{"formula": "a-InGaZnO4", "case": "In atom (neighbours O at 2.06, 2.13, 2.13, 2.24 and 2.33 Å; nearest metal In at 3.22 Å; 2.09 Å from the defect) at an O vacancy (charge +1; the missing O was bonded to 2 In, 1 Ga and 1 Zn; nearest metals In at 1.8 Å, In at 2.1 Å, Ga at 2.1 Å, Zn at 2.7 Å and In at 3.1 Å)", "xc": "DFT (r2SCAN)", "remark": "not checked against measurements; a learned potential made the glass; this method's Ga and In couplings were 30 to 70% too small in two measured radicals; the isotropic part lacks core polarization", "isotropic ¹¹⁵In hyperfine coupling [MHz]": 1235, "principal ¹¹⁵In hyperfine value (smallest in size) [MHz]": 1196, "principal ¹¹⁵In hyperfine value (middle in size) [MHz]": 1200, "principal ¹¹⁵In hyperfine value (largest in size) [MHz]": 1309}
{"formula": "amorphous In-Ga oxide (In:Ga = 1:1)", "case": "In atom (neighbours O at 2.02, 2.11, 2.13, 2.16 and 2.22 Å; nearest metal In at 3.12 Å; 2.3 Å from the defect) at an O vacancy (charge +1; the missing O was bonded to 3 In and 1 Ga; nearest metals Ga at 1.8 Å, In at 2.3 Å, In at 2.6 Å, In at 2.7 Å and Ga at 3.6 Å)", "xc": "HSE06 on r2SCAN geometries", "remark": "not checked against measurements; a learned potential made the glass; this method's Ga and In couplings were 30 to 70% too small in two measured radicals; the isotropic part lacks core polarization; this form is never the stable one in HSE06", "isotropic ¹¹⁵In hyperfine coupling [MHz]": 235, "principal ¹¹⁵In hyperfine value (smallest in size) [MHz]": 218, "principal ¹¹⁵In hyperfine value (middle in size) [MHz]": 220, "principal ¹¹⁵In hyperfine value (largest in size) [MHz]": 267}